Calculated properties

In the lab, LiB3O5 (Pna21) shows a refractive index of 1.6053 (single crystal, at 1079 nm, biaxial crystal) and a size of the birefringence of 0.045 (single crystal, approximate).
Q: What does HSE06 give for LBO (LBO) (Pna2_1, no. 33)?
A: The electronic permittivity is 2.52, the refractive index is 1.59, the birefringence is 0.043, the reflectance below the gap is 0.051 and the electronic polarisability is 6.40 Å³ per formula unit.